Formula  Case  Theory  Remark  E<sub>c</sub> (intrinsic, max. path slope, forward) [MV/cm]  Backward-switching intrinsic E<sub>c</sub>, from the steepest gradient of the energy–polarization path [MV/cm]
wurtzite GaN with Li on 4.17% of the cation sites and Nb on 4.17% of the cation sites  stress-free, one quasi-random Ga44Li2Nb2N48 cell, uniform polarization reversal through the layered hexagonal structure  LDA  the same calculation in r2SCAN+rVV10 missed its lab check; real films switch at far lower fields  33.0  31.1
vacancy-compensated Sr-doped Pca2₁ HfO<sub>2</sub>, Sr on 6.25% of cation sites and vacancies on 3.12% of O sites  (001) epitaxial film, biaxial strain of -2%, alloy modelled by one Hf<sub>30</sub>Sr<sub>2</sub>O<sub>62</sub> SQS, spatially uniform switching where the spacer layers turn polar and the polar layers turn into spacers  r2SCAN  the same calculation in r2SCAN+rVV10 missed its lab check; real films switch at far lower fields  10.4  3.8
polar o-Hf<sub>0.75</sub>Zr<sub>0.25</sub>O<sub>2</sub> with 3.12% of the cations replaced by Ge  zero external stress, single Hf<sub>23</sub>Zr<sub>8</sub>GeO<sub>64</sub> SQS cell, concerted ferroelectric switching via tetragonal geometry  r2SCAN  the same calculation in r2SCAN+rVV10 missed its lab check; real films switch at far lower fields  12.3  11.6
vacancy-compensated Mg-doped Pca2₁ ZrO<sub>2</sub>, Mg on 6.25% of cation sites and vacancies on 3.12% of O sites  (001)-oriented film at +2% epitaxial strain, biaxial, one Zr<sub>30</sub>Mg<sub>2</sub>O<sub>62</sub> special quasirandom structure, uniform switching through the Pbcm phase, oxygen ions passing through the cation planes  r2SCAN+rVV10  this method missed its lab check; includes an atom's hop to another site; real films switch at far lower fields  15.2  15.4
polar orthorhombic (Pca21) ZrO2 with Mg on 3.12% of the cation sites, compensating vacancies on 1.56% of the O sites and uncompensated vacancies on 1.56% of the O sites  stress-free, one quasi-random Zr31MgO62 cell, uniform polarization reversal with oxygen crossing the cation planes, through Pbcm  r2SCAN+rVV10  this method missed its lab check; real films switch at far lower fields  12.9  12.6
vacancy-compensated Sr-doped Pca2₁ Hf<sub>0.5</sub>Zr<sub>0.5</sub>O<sub>2</sub>, Sr on 3.12% of cation sites and vacancies on 1.56% of O sites  (001)-oriented film at -1% epitaxial strain, biaxial, one Zr<sub>16</sub>Hf<sub>15</sub>SrO<sub>63</sub> special quasirandom structure, uniform switching through the Pbcm phase, oxygen ions passing through the cation planes  r2SCAN  the same calculation in r2SCAN+rVV10 missed its lab check; real films switch at far lower fields  18.1  18.9
vacancy-compensated Sc-doped Pca2₁ HfO<sub>2</sub>, Sc on 12.5% of cation sites and vacancies on 3.12% of O sites  (111)-oriented film at -2% epitaxial strain, biaxial, one Hf<sub>28</sub>Sc<sub>4</sub>O<sub>62</sub> special quasirandom structure, uniform switching through the Pbcm phase, oxygen ions passing through the cation planes  r2SCAN  the same calculation in r2SCAN+rVV10 missed its lab check; includes an atom's hop to another site; real films switch at far lower fields  21.6  22.4
vacancy-compensated Ba-doped Pca2₁ HfO<sub>2</sub>, Ba on 6.25% of cation sites and vacancies on 3.12% of O sites  (111)-oriented film at +2% epitaxial strain, biaxial, one Hf<sub>30</sub>Ba<sub>2</sub>O<sub>62</sub> special quasirandom structure, uniform switching through the Pbcm phase, oxygen ions passing through the cation planes  r2SCAN+rVV10  this method missed its lab check; real films switch at far lower fields  16.1  16.5
wurtzite-structure Al<sub>0.75</sub>Sc<sub>0.25</sub>N containing 2.08 at.% magnesium and 2.08 at.% silicon relative to total cations  stress-free, single Al<sub>34</sub>Sc<sub>12</sub>SiMgN<sub>48</sub> special quasirandom structure, collective polarization reversal through the hexagonal-BN-like intermediate  r2SCAN+rVV10  this method missed its lab check; real films switch at far lower fields  17.5  16.7
polar o-Hf<sub>0.5</sub>Zr<sub>0.5</sub>O<sub>2</sub> with 12.5% of the cations replaced by Ti  (001) epitaxial film, biaxial strain of 0%, alloy modelled by one Hf<sub>14</sub>Zr<sub>14</sub>Ti<sub>4</sub>O<sub>64</sub> SQS, spatially uniform switching where the spacer layers turn polar and the polar layers turn into spacers  r2SCAN  the same calculation in r2SCAN+rVV10 missed its lab check; real films switch at far lower fields  9.7  8.2
layer-doped Pca21 HfO<sub>2</sub> (Y cation fraction 6.25%, adjacent cation planes parallel to the ab plane filled in succession, charge compensated by vacancies on 1.56% of the O sublattice)  polarization flipped uniformly in a stress-free Hf<sub>30</sub>Y<sub>2</sub>O<sub>63</sub> cell, Pbcm route with oxygen moving to the other side of the cation planes  PBEsol  the same calculation in r2SCAN+rVV10 missed its lab check; real films switch at far lower fields  17.2  17.1
vacancy-compensated Gd-doped Pca2₁ HfO<sub>2</sub>, Gd on 6.25% of cation sites and vacancies on 1.56% of O sites  (111) epitaxial film, biaxial strain of +3%, alloy modelled by one Hf<sub>30</sub>Gd<sub>2</sub>O<sub>63</sub> SQS, spatially uniform switching via a tetragonal structure  r2SCAN  the same calculation in r2SCAN+rVV10 missed its lab check; the tetragonal structure is no minimum here, so the path may pass by others; real films switch at far lower fields  16.8  3.6
wurtzite-structure GaN containing 12.5 at.% calcium and 12.5 at.% germanium relative to total cations  stress-free, single Ga<sub>36</sub>Ca<sub>6</sub>Ge<sub>6</sub>N<sub>48</sub> special quasirandom structure, collective polarization reversal through the hexagonal-BN-like intermediate  LDA  the same calculation in r2SCAN+rVV10 missed its lab check; real films switch at far lower fields  38.2  38.4
polar orthorhombic (Pca21) ZrO2 with Zn on 6.25% of the cation sites and W on 6.25% of the cation sites  stress-free, one quasi-random Zr28Zn2W2O64 cell, uniform polarization reversal through the tetragonal structure  r2SCAN+rVV10  this method missed its lab check; real films switch at far lower fields  5.1  8.2
vacancy-compensated In-doped Pca2₁ ZrO<sub>2</sub>, In on 6.25% of cation sites and vacancies on 1.56% of O sites  (001)-oriented film at +2% epitaxial strain, biaxial, one Zr<sub>30</sub>In<sub>2</sub>O<sub>63</sub> special quasirandom structure, uniform switching through the Pbcm phase, oxygen ions passing through the cation planes  LDA  the same calculation in r2SCAN+rVV10 missed its lab check; real films switch at far lower fields  15.9  13.7
polar orthorhombic (Pca21) Hf0.5Zr0.5O2 with Li on 6.25% of the cation sites and compensating vacancies on 4.69% of the O sites  stress-free, one quasi-random Hf15Zr15Li2O61 cell, uniform polarization reversal through the tetragonal structure  PBEsol  the same calculation in r2SCAN+rVV10 missed its lab check; the polar phase is strongly distorted; real films switch at far lower fields  4.8  3.3
polar orthorhombic (Pca21) ZrO2 with La on 3.12% of the cation sites, Sc on 3.12% of the cation sites and compensating vacancies on 1.56% of the O sites  stress-free, one quasi-random Zr30LaScO63 cell, uniform polarization reversal through the tetragonal structure  PBEsol  the same calculation in r2SCAN+rVV10 missed its lab check; real films switch at far lower fields  8.9  4.7
wurtzite-structure ZnO containing 8.33 at.% sodium and 8.33 at.% gallium relative to total cations  stress-free, single Zn<sub>40</sub>Na<sub>4</sub>Ga<sub>4</sub>O<sub>48</sub> special quasirandom structure, collective polarization reversal through the hexagonal-BN-like intermediate  PBEsol  the same calculation in r2SCAN+rVV10 missed its lab check; real films switch at far lower fields  16.4  15.6
wurtzite ZnO doped with 41.7% Ca on the cation sites  stress-free, single Zn<sub>28</sub>Ca<sub>20</sub>O<sub>48</sub> special quasirandom structure, collective polarization reversal through the hexagonal-BN-like intermediate  PBEsol  the same calculation in r2SCAN+rVV10 missed its lab check; real films switch at far lower fields  5.3  7.6
wurtzite-structure GaN containing 4.17 at.% zinc and 4.17 at.% tin relative to total cations  stress-free, single Ga<sub>44</sub>Zn<sub>2</sub>Sn<sub>2</sub>N<sub>48</sub> special quasirandom structure, collective polarization reversal through the hexagonal-BN-like intermediate  LDA  the same calculation in r2SCAN+rVV10 missed its lab check; real films switch at far lower fields  38.7  38.6
polar o-HfO<sub>2</sub> with 12.5% of the cations replaced by Ti  (111) epitaxial film, biaxial strain of -2%, alloy modelled by one Hf<sub>28</sub>Ti<sub>4</sub>O<sub>64</sub> SQS, spatially uniform switching where the spacer layers turn polar and the polar layers turn into spacers  r2SCAN+rVV10  this method missed its lab check; real films switch at far lower fields  10.9  11.4
wurtzite ZnO doped with 25% Cd on the cation sites  (0001) film, +3% biaxial strain, Zn<sub>36</sub>Cd<sub>12</sub>O<sub>48</sub> SQS cell, homogeneous polarization switching via the h-BN-like structure  r2SCAN+rVV10  this method missed its lab check; real films switch at far lower fields  13.9  13.7
vacancy-compensated In-doped Pca2₁ HfO<sub>2</sub>, In on 6.25% of cation sites and vacancies on 1.56% of O sites  (111)-oriented film at +2% epitaxial strain, biaxial, one Hf<sub>30</sub>In<sub>2</sub>O<sub>63</sub> special quasirandom structure, uniform switching through the Pbcm phase, oxygen ions passing through the cation planes  r2SCAN+rVV10  this method missed its lab check; real films switch at far lower fields  18.8  19.8
polar orthorhombic (Pca21) HfO2 with Al on 6.25% of the cation sites and Ta on 6.25% of the cation sites  (001) film at -2% biaxial strain, one quasi-random Hf28Al2Ta2O64 cell, uniform polarization reversal through the tetragonal structure  r2SCAN  the same calculation in r2SCAN+rVV10 missed its lab check; real films switch at far lower fields  19.8  18.3
wurtzite-structure GaN containing 8.33 at.% beryllium and 8.33 at.% germanium relative to total cations  stress-free, single Ga<sub>40</sub>Be<sub>4</sub>Ge<sub>4</sub>N<sub>48</sub> special quasirandom structure, collective polarization reversal through the hexagonal-BN-like intermediate  PBEsol  the same calculation in r2SCAN+rVV10 missed its lab check; real films switch at far lower fields  34.6  34.3
polar o-HfO<sub>2</sub> with 12.5% of the cations replaced by Ce  (111)-oriented film at 0% epitaxial strain, biaxial, one Hf<sub>28</sub>Ce<sub>4</sub>O<sub>64</sub> special quasirandom structure, uniform switching through the Pbcm phase, oxygen ions passing through the cation planes  PBEsol  the same calculation in r2SCAN+rVV10 missed its lab check; real films switch at far lower fields  16.8  16.8
polar orthorhombic (Pca21) ZrO2 with Sr on 6.25% of the cation sites and Mo on 6.25% of the cation sites  stress-free, one quasi-random Zr28Sr2Mo2O64 cell, uniform polarization reversal through the tetragonal structure  LDA  the same calculation in r2SCAN+rVV10 missed its lab check; probably an upper bound; real films switch at far lower fields  9.9  10.1
polar orthorhombic (Pca21) Hf0.5Zr0.5O2 with Ca on 6.25% of the cation sites and Ta on 12.5% of the cation sites  stress-free, one quasi-random Hf13Zr13Ta4Ca2O64 cell, uniform polarization reversal with oxygen crossing the cation planes, through Pbcm  r2SCAN+rVV10  this method missed its lab check; real films switch at far lower fields  16.9  19.7
Hf<sub>0.5</sub>Zr<sub>0.5</sub>O<sub>2</sub> (polar orthorhombic, No. 29) doped with Ca and W on 3.12% and 3.12% of the cation sites respectively  zero stress, single Hf<sub>15</sub>Zr<sub>15</sub>CaWO<sub>64</sub> SQS cell, homogeneous polarization switching with polar and spacer layers interchanged  r2SCAN  the same calculation in r2SCAN+rVV10 missed its lab check; real films switch at far lower fields  10.6  8.8
polar Pca2₁ Hf<sub>0.5</sub>Zr<sub>0.5</sub>O<sub>2</sub> with anion-site N at 3.12% and charge-compensating O vacancies at 1.56% of the O sites  (111) epitaxial film, biaxial strain of -2%, alloy modelled by one Hf<sub>16</sub>Zr<sub>16</sub>O<sub>61</sub>N<sub>2</sub> SQS, spatially uniform switching where the spacer layers turn polar and the polar layers turn into spacers  PBEsol  the same calculation in r2SCAN+rVV10 missed its lab check; real films switch at far lower fields  9.2  6.1
polar orthorhombic (Pca21) Hf0.5Zr0.5O2 with Si on 3.12% of the cation sites and Ce on 3.12% of the cation sites  stress-free, one quasi-random Hf15Zr15SiCeO64 cell, uniform polarization reversal through the tetragonal structure  r2SCAN+rVV10  this method missed its lab check; the tetragonal structure is distorted; real films switch at far lower fields  10.9  9.0
polar o-Hf<sub>0.75</sub>Zr<sub>0.25</sub>O<sub>2</sub> with 3.12% of the cations replaced by Si  zero external stress, single Hf<sub>23</sub>Zr<sub>8</sub>SiO<sub>64</sub> SQS cell, concerted ferroelectric switching via tetragonal geometry  PBEsol  the same calculation in r2SCAN+rVV10 missed its lab check; the tetragonal structure is distorted; real films switch at far lower fields  12.8  11.5